DFT results

crystal, system, theory, remark, result
surface reaction Ta(HCl)NCl* → TaNCl* + HCl* on the N termination of ε-phase TaN(10-11), -, harmonic transition-state theory on optB88-vdW//rev-vdW-DF2, the same calculation in rev-vdW-DF2 missed its lab check on barriers; a reactant or product has no intact minimum, log10 k_fwd (s⁻¹) at 200 °C 9.6; log10 k_fwd (s⁻¹) at 300 °C 10.2; log10 k_fwd (s⁻¹) at 400 °C 10.7
SiClF2* → SiF2* + Cl* on the Ni/Si-terminated NiSi(010) surface (lattice parameters b < a < c), -, harmonic transition-state theory on RPBE//rev-vdW-DF2, -, "log10 k_fwd (s⁻¹) at 200 °C 10.8; log10 k_fwd (s⁻¹) at 300 °C 11.2; log10 k_fwd (s⁻¹) at 400 °C 11.4; lg(k_rev/s⁻¹) at 300 °C, site-normalised, unit coverages 7.2"
reaction MoCp(CO)2(NO)* → MoCp(CO)2* + NO* on Mo(110) precovered with 1.1 (Cp) per nm², simulation cell of 1.75 nm² in the surface plane, harmonic transition-state theory on rev-vdW-DF2, "this method missed its lab check on clean surfaces' barriers; it may split as it lands; only an estimate, as no saddle converged; may be too fast, as any rise to the separated fragments isn't counted", log10 k_fwd (s⁻¹) at 200 °C 7.6; log10 k_fwd (s⁻¹) at 300 °C 8.6; log10 k_fwd (s⁻¹) at 400 °C 9.3
SiH2CH3* → CH3* + SiH2* reaction on nickel-terminated δ-Ni2Si(100) (axes b < a < c), -, harmonic transition-state theory on optB88-vdW//rev-vdW-DF2, the same calculation in rev-vdW-DF2 missed its lab check on barriers, "log10 k_fwd (s⁻¹) at 200 °C 1.3; log10 k_fwd (s⁻¹) at 300 °C 3.3; log10 k_fwd (s⁻¹) at 400 °C 4.6; lg(k_rev/s⁻¹) at 300 °C, site-normalised, unit coverages 10.6"
the reaction Si(CH3)2(OC(CH3)(CHC(CH3)(O)))* → Si(CH3)(OC(CH3)(CHC(CH3)(O)))* + CH3* on Ir(111), -, harmonic transition-state theory on optB88-vdW//rev-vdW-DF2, the same calculation in rev-vdW-DF2 missed its lab check on barriers, "log10 k_fwd (s⁻¹) at 200 °C 7.9; log10 k_fwd (s⁻¹) at 300 °C 8.6; log10 k_fwd (s⁻¹) at 400 °C 9.1; lg(k_rev/s⁻¹) at 300 °C, site-normalised, unit coverages 5.2"
reaction Ru(EtCp)(dmpd)* → Ru(dmpd)* + (EtCp)* on Ru(0001) precovered with 0.6 (EtCp) per nm², "1.59 nm² cell, dmpd: 2,4-dimethylpentadienyl", harmonic transition-state theory on r2SCAN+rVV10//rev-vdW-DF2, "the same calculation in rev-vdW-DF2 missed its lab check on clean surfaces' barriers; DFT didn't follow the whole path; the saddle is mainly another motion than the bond's breaking; may be too fast, as any rise to the separated fragments isn't counted", log10 k_fwd (s⁻¹) at 200 °C 2.4; log10 k_fwd (s⁻¹) at 300 °C 4.3; log10 k_fwd (s⁻¹) at 400 °C 5.6
CHNH2* dissociation to NH2* + CH* on NiSi2(111)-Si, -, harmonic transition-state theory on rev-vdW-DF2, this method missed its lab check on barriers, "log10 k_fwd (s⁻¹) at 200 °C 1.3; log10 k_fwd (s⁻¹) at 300 °C 3.2; log10 k_fwd (s⁻¹) at 400 °C 4.6; lg(k_rev/s⁻¹) at 300 °C, site-normalised, unit coverages -0.9"
surface reaction CH2(ads) + O(ads) → CH(ads) + OH(ads) on W(110), -, harmonic transition-state theory on optB88-vdW//rev-vdW-DF2, the same calculation in rev-vdW-DF2 missed its lab check on barriers, "log10 of the site-normalized forward rate constant in s⁻¹ at unit coverages, 200 °C 0.7; log10 of the site-normalized forward rate constant in s⁻¹ at unit coverages, 300 °C 2.9; log10 of the site-normalized forward rate constant in s⁻¹ at unit coverages, 400 °C 4.4; lg(k_rev/s⁻¹) at 300 °C, site-normalised, unit coverages 6.7"
the reaction CH3CH2CH2C* → CH3CH2CHC* + H* on Al-terminated RuAl(100), -, harmonic transition-state theory on rev-vdW-DF2, this method missed its lab check on barriers, "log10 k_fwd (s⁻¹) at 200 °C 8.0; log10 k_fwd (s⁻¹) at 300 °C 8.8; log10 k_fwd (s⁻¹) at 400 °C 9.5; lg(k_rev/s⁻¹) at 300 °C, site-normalised, unit coverages 8.4"
surface reaction CH2CN(ads) + O(ads) → CHCN(ads) + OH(ads) on Ni(111), -, harmonic transition-state theory on rev-vdW-DF2, this method missed its lab check on barriers, "log10 of the site-normalized forward rate constant in s⁻¹ at unit coverages, 200 °C -0.2; log10 of the site-normalized forward rate constant in s⁻¹ at unit coverages, 300 °C 2.1; log10 of the site-normalized forward rate constant in s⁻¹ at unit coverages, 400 °C 3.7; lg(k_rev/s⁻¹) at 300 °C, site-normalised, unit coverages 5.0"
Al(CH3)* → Al* + CH3* on the Al/Sc-terminated Al3Sc(111) surface, -, harmonic transition-state theory on optB88-vdW//rev-vdW-DF2, "the same calculation in rev-vdW-DF2 missed its lab check on barriers; a stray imaginary mode, so a lower structure may lie near", "log10 k_fwd (s⁻¹) at 200 °C 1.2; log10 k_fwd (s⁻¹) at 300 °C 3.3; log10 k_fwd (s⁻¹) at 400 °C 4.8; lg(k_rev/s⁻¹) at 300 °C, site-normalised, unit coverages 6.7"
surface reaction Rh(CH2CHCH2)(CO)2(ads) + H(ads) → Rh(CO)2(ads) + CH3CHCH2(ads) on Rh(111), -, harmonic transition-state theory on rev-vdW-DF2, this method missed its lab check on barriers; DFT didn't follow the whole path, "log10 of the site-normalized forward rate constant in s⁻¹ at unit coverages, 200 °C 1.1; log10 of the site-normalized forward rate constant in s⁻¹ at unit coverages, 300 °C 3.1; log10 of the site-normalized forward rate constant in s⁻¹ at unit coverages, 400 °C 4.5; lg(k_rev/s⁻¹) at 300 °C, site-normalised, unit coverages 5.6"
the reaction AlClI* → AlCl* + I* on Al-terminated γ-TiAl(110), -, harmonic transition-state theory on optB88-vdW//rev-vdW-DF2, the same calculation in rev-vdW-DF2 missed its lab check on barriers, "log10 k_fwd (s⁻¹) at 200 °C 10.4; log10 k_fwd (s⁻¹) at 300 °C 10.8; log10 k_fwd (s⁻¹) at 400 °C 11.0; lg(k_rev/s⁻¹) at 300 °C, site-normalised, unit coverages 11.6"
surface reaction MoO(OH)Br2(ad) → MoOBr2(ad) + OH(ad) on Si-terminated MoSi2(10-11) (hexagonal phase), -, harmonic transition-state theory on rev-vdW-DF2, this method missed its lab check on barriers, "log10 k_fwd (s⁻¹) at 200 °C 9.5; log10 k_fwd (s⁻¹) at 300 °C 10.1; log10 k_fwd (s⁻¹) at 400 °C 10.5; lg(k_rev/s⁻¹) at 300 °C, site-normalised, unit coverages 2.3"
"surface reaction BN(ads) → B(ads) + N(ads) on Si-terminated t-WSi2(112), t = tetragonal", -, harmonic transition-state theory on optB88-vdW//rev-vdW-DF2, the same calculation in rev-vdW-DF2 missed its lab check on barriers; the surface itself rearranges, log10 k_fwd (s⁻¹) at 200 °C -1.0; log10 k_fwd (s⁻¹) at 300 °C 1.5; log10 k_fwd (s⁻¹) at 400 °C 3.2
Nb adatom formation via Nb(N(CH3)2)* → Nb* + N(CH3)2* on the Si-terminated (10-12) face of NbSi2, -, harmonic transition-state theory on optB88-vdW//rev-vdW-DF2, the same calculation in rev-vdW-DF2 missed its lab check on barriers, log10 k_fwd (s⁻¹) at 200 °C 0.5; log10 k_fwd (s⁻¹) at 300 °C 2.4; log10 k_fwd (s⁻¹) at 400 °C 3.8
"surface reaction H2O_ads → OH_ads + H_ads on CoAl(110), Al/Co termination", -, harmonic transition-state theory on r2SCAN+rVV10//rev-vdW-DF2, the same calculation in rev-vdW-DF2 missed its lab check on barriers; the slab's lower magnetic state isn't used, "log10 k_fwd (s⁻¹) at 200 °C 8.9; log10 k_fwd (s⁻¹) at 300 °C 9.5; log10 k_fwd (s⁻¹) at 400 °C 9.9; lg(k_rev/s⁻¹) at 300 °C, site-normalised, unit coverages -3.0; log10 of the reactive uptake coefficient per gas-surface collision at T = 300 °C -1.7"
reaction TiBr4* + Si* → TiBr3* + SiBr* on Si/Ti-terminated C54-TiSi2(131) (axes a < b < c), -, harmonic transition-state theory on rev-vdW-DF2, this method missed its lab check on barriers, "log10 of the site-normalized forward rate constant in s⁻¹ at unit coverages, 200 °C 1.6; log10 of the site-normalized forward rate constant in s⁻¹ at unit coverages, 300 °C 3.5; log10 of the site-normalized forward rate constant in s⁻¹ at unit coverages, 400 °C 4.9; lg(k_rev/s⁻¹) at 300 °C, site-normalised, unit coverages 7.5"
cyclo[CH2CH2CH2CH2CH](a) → cyclo[CH2CH2CH2CHCH](a) + H(a) step on an Al3Ta(110) slab with Al termination, -, harmonic transition-state theory on optB88-vdW//rev-vdW-DF2, the same calculation in rev-vdW-DF2 missed its lab check on barriers, "log10 k_fwd (s⁻¹) at 200 °C 3.3; log10 k_fwd (s⁻¹) at 300 °C 5.0; log10 k_fwd (s⁻¹) at 400 °C 6.2; lg(k_rev/s⁻¹) at 300 °C, site-normalised, unit coverages 10.2"
surface reaction CH3CCH* → CH2CCH* + H* on the Si-terminated PtSi(011) surface (axes b < a < c), -, harmonic transition-state theory on optB88-vdW//rev-vdW-DF2, "the same calculation in rev-vdW-DF2 missed its lab check on barriers; no saddle, as the path falls straight to the products", "log10 k_fwd (s⁻¹) at 200 °C -0.8; log10 k_fwd (s⁻¹) at 300 °C 1.6; log10 k_fwd (s⁻¹) at 400 °C 3.4; lg(k_rev/s⁻¹) at 300 °C, site-normalised, unit coverages 4.7; log10 of the reactive uptake coefficient per gas-surface collision at T = 300 °C 0.0"
reaction cyclo[CH(SiH2)CHCHCHCH]* → cyclo[CH(SiH)CHCHCHCH]* + H* on Si-terminated TiSi(210) (axes b < c < a), -, harmonic transition-state theory on rev-vdW-DF2, this method missed its lab check on barriers, "log10 k_fwd (s⁻¹) at 200 °C 10.9; log10 k_fwd (s⁻¹) at 300 °C 11.3; log10 k_fwd (s⁻¹) at 400 °C 11.7; lg(k_rev/s⁻¹) at 300 °C, site-normalised, unit coverages 11.4"
reaction Al(CH3CH(CH2)CH3)3* + Ti(N(CH3)2)2Cl2* → Al(CH3CH(CH2)CH3)3Cl* + Ti(N(CH3)2)2Cl* on Al-terminated Al3Ti(110), -, harmonic transition-state theory on optB88-vdW//rev-vdW-DF2, the same calculation in rev-vdW-DF2 missed its lab check on barriers, "log10 of the site-normalized forward rate constant in s⁻¹ at unit coverages, 200 °C 10.8; log10 of the site-normalized forward rate constant in s⁻¹ at unit coverages, 300 °C 11.5; log10 of the site-normalized forward rate constant in s⁻¹ at unit coverages, 400 °C 12.0; lg(k_rev/s⁻¹) at 300 °C, site-normalised, unit coverages 8.5"
the reaction Zn(C2H5)* + H* → Zn* + C2H6* on Cu(111), -, harmonic transition-state theory on RPBE//rev-vdW-DF2, -, "log10 of the site-normalized forward rate constant in s⁻¹ at unit coverages, 200 °C -4.2; log10 of the site-normalized forward rate constant in s⁻¹ at unit coverages, 300 °C -1.2; log10 of the site-normalized forward rate constant in s⁻¹ at unit coverages, 400 °C 0.9; lg(k_rev/s⁻¹) at 300 °C, site-normalised, unit coverages -4.0"
reaction Co(CH2CHCH2)* → Co* + CH2CHCH2* on Co/Si-terminated CoSi(100) precovered with 8.5 SiCl per nm², simulation cell of 1.17 nm² in the surface plane, harmonic transition-state theory on r2SCAN+rVV10//rev-vdW-DF2, "the same calculation in rev-vdW-DF2 missed its lab check on clean surfaces' barriers; the search may have missed a lower arrangement of the layer; a lower path may have been missed; no saddle, and the path may rise further; the slab's lower magnetic state isn't used", log10 k_fwd (s⁻¹) at 200 °C 6.0; log10 k_fwd (s⁻¹) at 300 °C 7.3; log10 k_fwd (s⁻¹) at 400 °C 8.3